Calculations on the conversion of HF and Ge(SiH₃)₃(SiH₂OH) to SiH₂F(OH) and GeH(SiH₃)₃ in an aqueous medium (undissociated molecules at 1 mol/L in pure water, no explicit solvent) with LC-ωPBE-D3(BJ)/SMD//B3LYP-D4 (remark: checked against only a few measurements; the continuum hydrates HF too weakly) yield a Gibbs free energy change for the reaction at 25 °C of -110.8 kJ/mol.
With r²SCAN, we obtain for complex of one Ta atom on an Si site and one Si vacancy in ditantalum silicide (Ta₂Si) (space group I4/mcm, #140) (remark: this method missed its lab check on diffusion in compounds) a migration barrier along c of 2.50 eV, an activation energy for diffusion along c (formation + migration), stoichiometric crystal at 300 °C of 7.83 eV and a migration barrier along the c axis relative to the lowest metastable state on the path of 1.67 eV.
With RPBE on rescaled r2SCAN geometries, we obtain for an isolated 0.67 nm thick (110) slab of molybdenum (Mo) (space group Im3̄m, #229) (3 atomic layers, with 7.1 H atoms/nm² adsorbed in an ordered layer on the top face) a DOS(EF) normalised by the number of atoms in the conductor of 1.03 states/(eV atom).
Calculations on SrAu2Si2 (space group I4/mmm) (r2SCAN structure) with r2SCAN + spin-orbit coupling + Boltzmann transport with a constant relaxation time (remark: the same calculation in r2SCAN missed its lab check on Hall coefficients for a constant mean free path) yield an initial slope dρ_H/dB of the ordinary Hall resistivity for B ∥ a at 295 K (negative if electron-like) of 0.750 ×10⁻¹⁰ m³/C, an ordinary weak-field Hall coefficient at 295 K with the field along the c axis (negative for electron-like carriers) of -0.797 ×10⁻¹⁰ m³/C and an orientationally averaged weak-field ordinary Hall coefficient at 295 K of 0.235 ×10⁻¹⁰ m³/C.
With RPBE//rev-vdW-DF2, we obtain for the surface reaction WOF₄* + SiI₃* ⟶ WOF₃* + SiFI₃* on the Si-terminated tetragonal WSi₂(112) slab (remark: further bonds break past the saddle) an activation barrier from reactants adsorbed at infinite separation of 0.70 eV.
Calculations on wurtzite AlN with Ca on 4.17% of the cation sites and Si on 4.17% of the cation sites (stress-free, one quasi-random Al44Ca2Si2N48 cell, lowest unconstrained path found for polarization reversal in 48 formula units) with r2SCAN+rVV10 (remark: not checked against measurements) yield a ΔEsw (switching barrier) of 87.8 meV per formula unit.
With ωB97M-V//ωB97X-D3(BJ), we obtain for the gas-phase ion-pair formation e⁻ + SiMeI → SiI⁺ + CH3⁻ + e⁻ (remark: not checked against measurements) a thermochemical onset at 0 K of 10.14 eV.
With rev-vdW-DF2, we obtain for CCHCHC(C)CHC on Rh(211) (remark: this method missed its lab check) a formation energy (reference species: CH₄(g), H₂(g)) of 6.85 eV.